* wurtzite GaN (P63mc), Mg on Ga's site next to a vacancy of N, charge +2, atom: N with 3 Ga at 1.90 to 1.94 Å and 1 Mg at 1.97 Å, 2.0 Å from the defect: r2SCAN ΔSCF (remark: such values missed their lab check) N 1s binding energy shift with respect to the pristine bulk 0.15 eV, initial-state contribution to the N 1s core-level shift relative to the perfect crystal 0.08 eV, core-hole screening component of the nitrogen 1s XPS chemical shift vs. the defect-free crystal 0.07 eV
* β-Si<sub>3</sub>N<sub>4</sub>(0001) slab terminated by 6.0 NH<sub>2</sub> and 6.0 NH per square nanometer of surface, Cl atom (in Cl3H3MoN2; bonded to Mo; one of 3 alike) of the adsorbed product of the step N-MoCl4* + N2H4 → N-MoCl3(NHNH2)* + HCl (earlier: MoCl5 binds at N-H and loses Cl as HCl), coverage 0.67 per nm²: PBEsol ΔSCF on r2SCAN+rVV10 geometries (remark: its lab check passed, but had no case like this; the product may have lower forms) Cl 2p3/2 XPS binding energy referred to the vacuum level of the surface before adsorption and calibrated to a single measured peak 202.00 eV
* amorphous Na2Si2O5: r2SCAN on r2SCAN+rVV10 cells (remark: a learned potential made the glass) static dielectric constant 5.92, electronic dielectric constant 2.27
* Si–O bond cleavage at Si(OH)<sub>2</sub>-O in the Si(OH)<sub>2</sub>O(SiH<sub>2</sub>O) ring (a cluster model of strained SiO<sub>2</sub>) by HF in aqueous solution, 3 further explicit waters, etchant at 1 mol/L, associative path: ωB97M-V/C-PCM//B3LYP-D4 (remark: this method missed its lab check) overall free-energy barrier ΔG‡ (25 °C, largest climb from the reactants or any earlier minimum) 33.8 kJ/mol, common logarithm of the transition-state theory (TST) rate per bond per second in 1 molar etchant at 25 °C 6.9